Calculated properties

r²SCAN predicts that monoclinic ZnI2O6 [P2_1] has an electronic permittivity of 3.89, a lowest optical vibration at Γ of 60 cm⁻¹, a highest vibration at Γ, with the longitudinal shift of 823 cm⁻¹ and a mean frequency of the polar vibrations of 214 cm⁻¹. r²SCAN predicts that BeHfSe3 [Cmc21] has an electronic permittivity of 7.99. r²SCAN predicts that monoclinic MoB2O6 [Cm] has an electronic permittivity of 3.33. r²SCAN predicts that triclinic NbHgO3 [P-1] has an electronic permittivity of 5.67. r²SCAN gives rhombohedral Li5NaAs2 [R-3m] an electronic permittivity of 7.08, a lowest optical vibration at Γ of 102 cm⁻¹, a highest vibration at Γ, with the longitudinal shift of 448 cm⁻¹ and a mean frequency of the polar vibrations of 144 cm⁻¹. r²SCAN gives trigonal HgCsBr3 [P3_121] an electronic permittivity of 4.00. r²SCAN predicts that monoclinic KB5C [Pm] has an electronic permittivity of 5.74, a lowest optical vibration at Γ of 174 cm⁻¹ and a highest vibration at Γ, with the longitudinal shift of 1258 cm⁻¹. r²SCAN gives rhombohedral VAgO3 [R3c] an electronic permittivity of 7.20. r²SCAN predicts that monoclinic NaNH3I [P2_1/m] has an electronic permittivity of 2.76. r²SCAN predicts that K2PdSe2 [Immm] has an electronic permittivity of 5.92. r²SCAN gives monoclinic RbCsO2 [C2/c] an electronic permittivity of 2.83, a lowest optical vibration at Γ of 43 cm⁻¹ and a highest vibration at Γ, with the longitudinal shift of 823 cm⁻¹. r²SCAN gives tetragonal ErPO4 [I4_1/amd] an electronic permittivity of 3.12, a lowest optical vibration of 119 cm⁻¹, a highest vibration at Γ, with the longitudinal shift of 1192 cm⁻¹ and a width of negative permittivity between 770 and 1250 cm⁻¹ of 60 cm⁻¹. r²SCAN gives orthorhombic GaPrO3 [Pnma] an electronic permittivity of 4.52, a lowest optical vibration at Γ of 88 cm⁻¹, a highest vibration at Γ, with the longitudinal shift of 701 cm⁻¹ and a mean frequency of the polar vibrations of 230 cm⁻¹. r²SCAN gives tetragonal WKO2N [P4mm] an electronic permittivity of 4.37, a lowest optical vibration at Γ of 142 cm⁻¹, a highest vibration at Γ, with the longitudinal shift of 1086 cm⁻¹, a lowest polar vibration of 142 cm⁻¹ and a static birefringence of 4.40. r²SCAN gives orthorhombic CuBi2CsS4 [Cmc2_1] an electronic permittivity of 10.74. r²SCAN gives monoclinic NbO2Cl [P2_1/m] an electronic permittivity of 3.93.